Calculated properties

According to PET-OMat-S (machine-learned potential), CoPt3Ni4Si8 (Pm) (remark: without LO-TO splitting) has a highest Γ-point phonon frequency of 457 cm⁻¹.

At the SevenNet-0 (machine-learned potential) level, Cu3 Mg2 O5 (I-4m2, #119) (remark: without LO-TO splitting) shows a highest Γ-point phonon frequency of 486 cm⁻¹.